DFT results

## AgAlC₂O₆ (R-3)
MACE-MPA-0 (machine-learned potential) results
formation energy: -1.74 eV per atom